## CuPt-ordered GaAlAs2
PET-OMat-S (machine-learned potential) results
volume: 24 Å3/atom

## Mg2ZnO3 (P-3m1, trigonal)
PBE results
formation energy from the elements: -2.2 eV/atom

## 2H-WSSe (P63mc, hexagonal), shear strain of +5.4% between the [0001] and [11-20] directions
PBE+D3(BJ) results
elastic strain energy: 3.576 meV atom⁻¹
τ_shear: 1.043 GPa

## 1T-SnS2, pressure: 6 GPa
HSE06 results
computed lowest direct bandgap: 2.223 eV
experiment: SnS2 (CdI2 type (C6), P-3m1) at ambient pressure: smallest direct gap 2.88 eV (direct transition, optical absorption)